When the aqueous cleavage of the Si-O bond of SiF3-OPO(OH)2 (a cluster model of phosphosilicate glass) by OH⁻ (3 further explicit waters, etchant at 1 mol/L, associative path) is calculated with PBE0-D3(BJ)/SMD//B3LYP-D4 (remark: this method missed its lab check), the effective activation Gibbs energy at 25 °C (maximum rise above the lowest preceding minimum, reactants included) is 25.7 kJ/mol and the common logarithm of the transition-state theory (TST) rate per bond per second in 1 molar etchant at 25 °C is 8.3.
We ran rev-vdW-DF2 on the surface reaction CH3C(O)2CHC(CH3)O(ads) → acac(ads) + O(ads) on Ru(0001) (acac: acetylacetonate) (remark: not checked against measurements) and found that its reaction energy for separately adsorbed reactants and products is -1.17 eV.
When the (3 -1 1) face of cubic iridium [Fm-3m, No. 225] (non-reconstructed, misoriented from the (100) plane) is calculated with r2SCAN+rVV10 on rescaled PBEsol geometries (remark: not checked against measurements), the work function is 5.39 eV.
We ran LAK ΔSCF on r2SCAN geometries on a Hf atom (bonded to 6 O at 2.05 to 2.44 Å and 2 Pt at 2.99 to 3.43 Å; 3.0 Å into the amorphous HfO2 from the electrode's outer plane) in a stack of amorphous HfO2 between Pt(111) electrodes (remark: atoms' shifts narrowly missed their lab check; one small model of the interface; the stack has a lower, rebuilt form; the shift's zero is unsure by a few tenths of an eV; the frozen core made Hf's shifts 21% too large in test molecules) and found that its core-level shift (CLS) of Hf 4f from its mean binding energy in amorphous HfO2 between 3 and 5.5 Å from the metal is -0.05 eV.